Calculated properties

Compound & System & Method & Remark & ⁶⁷Zn quadrupole coupling constant (C_Q) [MHz] \\
\hline
amorphous In-Zn-O with In:Zn = 1:5 & Zn atom (bonded to 4 O at 1.94 to 2.08 Å), defect-free, quenched sample 5 & HSE06 on r²SCAN geometries & such values missed their lab check; a learned potential made the glass; the sign means little, as η is near 1 & 15.9 \\
amorphous In-Zn oxide (In:Zn = 1:2) & Zn atom (bonded to 4 O; 3.81 Å from the defect) at an O vacancy (charge 0; the missing O was bonded to 4 Zn; nearest metals Zn at 1.4 Å, Zn at 1.6 Å, Zn at 1.7 Å, Zn at 2.3 Å and Zn at 3.1 Å) & LAK on r²SCAN geometries & such values missed their lab check; a learned potential made the glass & 12.8 \\